Simulation summary

Within r2SCAN meta-GGA, the interface between TiRu and CdS (0001) is found to have a specific interface energy γi of 0.06 J/m^2. the interface between Nb and InGaAs₂ (110) was studied in r2SCAN meta-GGA, where its specific interface energy γi equals 0.25 J/m^2. Within r2SCAN meta-GGA, the interface between CoGa₃ and 6H-SiC (000-1) is found to have a specific interface energy γi of 1.65 J/m^2. the interface between ZrNi₂Ga and ZnO (000-1) was studied in r2SCAN meta-GGA, where its specific interface energy γi equals -2.31 J/m^2.